First-principles data

1. InAlAu12Pd2 (Cmmm, no. 65): hybrid DFT (HSE06) cell volume per atom 17.2 Å3/atom